Within QSGW with the vertex, HgZn2Te3 (mercury zinc telluride) (Imm2) is found to have a band gap by QSGW with the vertex of 1.67 eV and a least direct gap by QSGW with the vertex of 1.67 eV.